MgAgCu (P4/nmm, tetragonal); r²SCAN+SOC; volume per atom: 15.8 Å³ per atom
PdSe2F (C2221), +3% uniaxial strain along [100], other dimensions held; r²SCAN+rVV10; density of states N(E) averaged over approximately EF ± 0.2 eV: 0.479 states/eV per atom; strain-induced change in total energy: 4.208 meV atom⁻¹; uniaxial tensile stress (negative in compression): 2.347 GPa
RbMgAuSe2 (Cmme, orthorhombic); HISS+SOC; calculated lowest direct bandgap: 3.196 eV
Ti6InSn (Pm-3, cubic); DFT (r2SCAN); density of states N(E) averaged over approximately EF ± 0.2 eV: 1.457 states/eV per atom; polycrystalline shear modulus in the Voigt-Reuss-Hill approximation: 48.44 GPa; E_Hill: 127.9 GPa; elastic stiffness coefficient c11: 210.3 GPa; elastic stiffness coefficient c12: 72.55 GPa; elastic stiffness coefficient c44: 38.16 GPa